First-principles data

HSE06-D3(BJ)//r2SCAN+rVV10 run on a-SiO₂ with free OH at 1.4 per nm², ligand transfer O* + Hhfac → O-H* + hfac*, which hands hfac to a top Si atom (originally bonded to 4 O), A = 1.45 nm² per surface cell (remark: not checked against measurements; one patch of a glass that a learned potential made; other bonds change too; the site is in a strained three-membered ring; the surface is metastable, as it has a lower form) finished: ΔE from the separated reactants to the product = -1.40 eV
RPBE//rev-vdW-DF2 run on the reaction Rh(Me-amd)(CO)2* + O* → Rh(CH3NC(CH3)NCH2)(CO)2* + OH* on Rh(111), Me-amd: N,N'-dimethylacetamidinate (remark: this method puts whole depositions too far uphill; a bond is so stretched that an adsorbate may be little more than its pieces; a ligand is bound by another atom than usual) finished: ΔE of reaction with adsorbates at infinite separation = 0.41 eV